Computed values

Task: estimate the PBEsol result for Sc3GaO6 (Ia-3, cubic).
Answer: magnetic moment per atom 0.00 μB per atom

Q: What does r²SCAN+rVV10 give for LiGeSbSe3 (P21)?
A: The magnetic moment per atom is 0.00 μB per atom.